Compound	System	Functional	Remark	Result
wz-AlN:Mg,Ti with 8.33% Mg and 8.33% Ti as percentages of all cation sites	(0001) layer biaxially strained by -1%, one Al₄₀Mg₄Ti₄N₄₈ quasirandom cell, no configurational averaging	PBEsol	the same calculation in r2SCAN+rVV10 missed its lab check	high-frequency dielectric constant perpendicular to the c axis 4.96; electronic contribution-only relative permittivity ε∞,33, 3 ∥ c 5.36
amorphous Si₃N₄ (NH₂: 4.3 nm⁻², NH: 4.3 nm⁻²)	surface Si atom (bonded to 4 N, and to N of the adsorbate; 1.7 Å below the adsorbate-free surface's top heavy atom) beside intact adsorbed pyridine, coverage = 0.86/nm2	PBEsol ΔSCF on r2SCAN+rVV10 geometries	its lab check passed, but had no case like this; one small patch, and a learned potential made the glass; the surface is metastable, as it has a lower form	EB(Si 2p3/2) (adsorbate-free surface E_vac = 0, calibrated to one experimental line) 105.29 eV; Si 2p3/2 relative binding energy (substrate line set to zero) 0.18 eV
a parallel bilayer of WS2 in AbA BcB stacking	at -2% biaxial strain, sites lettered from the bottom, anions in capitals	rev-vdW-DF2	not checked against measurements	vacuum-aligned VBM (upper-side vacuum) -5.748 eV; conduction band minimum relative to the top vacuum level -4.211 eV
low-density a-InGaZnO₄ (ρ = 5.53 g/cm³)	In atom (neighbours O at 2.05, 2.08, 2.11, 2.20 and 2.25 Å; nearest metal Zn at 3.01 Å; 4.55 Å from the defect) at an O vacancy (charge +1; the missing O was bonded to 3 In and 1 Ga; nearest metals In at 1.8 Å, Ga at 2.0 Å, In at 2.5 Å, In at 2.6 Å and Zn at 3.2 Å)	r2SCAN	a learned potential made the glass; this form is never the stable one in HSE06	local s spin magnetization inside the PAW sphere 0.002 electrons; atomic p spin population (PAW sphere) 0.000 electrons; on-site d spin population (PAW sphere) 0.001 electrons
the reaction MoCp(NH)* + H* → Mo(NH)* + CpH* on Mo/N-terminated β-Mo2N(001)	-	harmonic transition-state theory on RPBE//rev-vdW-DF2	the saddle is only one stage's, and another may be higher; the barrier may be too low, as DFT didn't follow the whole path; DFT didn't follow the whole path; the saddle is mainly another motion than the bond's breaking	log₁₀(k1/s⁻¹), forward step, per site with θ = 1 for each adsorbed reactant, T = 200 °C -16.3; log₁₀(k1/s⁻¹), forward step, per site with θ = 1 for each adsorbed reactant, T = 300 °C -11.2; log₁₀(k1/s⁻¹), forward step, per site with θ = 1 for each adsorbed reactant, T = 400 °C -7.6
aqueous conversion of [CoF(OH)(H2O)4] (octahedral, quartet) to [CoF(OH)(H2O)2] (tetrahedral, quartet)	atom balance closed with H2O(liq)	ωB97M-V/SMD//B3LYP-D4 with 12 explicit outer waters and a learned potential's vibrations	not checked against measurements; unsure by about 10 kJ/mol	ΔG° at 25 °C 34.0 kJ/mol
the gas-phase reaction Ru(EtCp)Me(CO)2 + H2 → Ru(EtCp)H(CO)2 + CH4	-	CCSD(T)//PBE0-D3(BJ)	not checked against measurements; oxidative addition wasn't searched	enthalpy of activation at 298 K (one step, relative to separated reactants) 211.2 kJ/mol
the second transition state in the aqueous cleavage of the Si-N bond of Si(NH2)2F-NHSiH3 (a cluster model of silicon nitride) by HF	6 further explicit waters, etchant at 1 mol/L, associative path; at this point: Si-O forms	ωB97M-V/SMD//B3LYP-D4	-	Wiberg bond order (WBO) of the silicon–nitrogen bond to the leaving group 0.70; IAO-derived charge of the silicon center 1.85 e; intrinsic atomic orbital (IAO) charge of the departing nitrogen -1.21 e; Wiberg bond index of the forming Si–O bond 0.15
reaction Ti(N(CH3)2)* + H* → Ti* + HN(CH3)2* on Al-terminated Al3Ti(110)	-	harmonic transition-state theory on optB88-vdW//rev-vdW-DF2	the same calculation in rev-vdW-DF2 missed its lab check on barriers; the program warned about an electronic state; a lower minimum lies just before the saddle	log₁₀(k1/s⁻¹), forward step, per site with θ = 1 for each adsorbed reactant, T = 200 °C -3.0; log₁₀(k1/s⁻¹), forward step, per site with θ = 1 for each adsorbed reactant, T = 300 °C -0.2; log₁₀(k1/s⁻¹), forward step, per site with θ = 1 for each adsorbed reactant, T = 400 °C 1.8
C₉₆H₅₄ model of a-C:H at 36 at% H	one CO molecule, TS for passage through one cell's bottleneck, a ring of 23 C, centre 1.57 Å from the closest atom of the undisturbed matrix, closest approach of guest O to host H 2.06 Å	r2SCAN+rVV10	the glass is a bond-switching model; for the intact gas, which may also react with the glass	sum of the net Bader charges of the molecule's atoms -0.11 e; molecular bond length d 1.150 angstrom; maximum host-atom displacement 0.79 angstrom; glass-network distortion energy ΔE_dist 0.78 eV
dissociation of adsorbed SiF₃N(CH₃)₂ into adsorbed N(CH₃)₂ and SiF₃ on Si-terminated hexagonal MoSi₂(101̄1)	-	RPBE//rev-vdW-DF2	the saddle is mainly another motion than the bond's breaking; the reactant is unbound in this method, so this means little	barrier height from the adsorbed reactant to the transition state 0.82 eV
disordered RuO2 layer on Ru(0001), with 3.8 OH per nm² (a model of ruthenium's native oxide)	reaction Ru(tmm)(CO)3 → Ru(tmm)(CO)2* + CO (Ru(tmm)(CO)3 = tricarbonyl(trimethylenemethane)ruthenium) at a full inhibitor layer of aniline (bound by aniline + OH* → C6H6N* + H2O; 3.8 per nm²), less one molecule per cell,, 1.57 nm² cell	rev-vdW-DF2//r2SCAN+rVV10	not checked against measurements; its electronic state is in doubt; one patch of a glass that a learned potential made	ΔE_rxn (separated reactants → separated products) 0.83 eV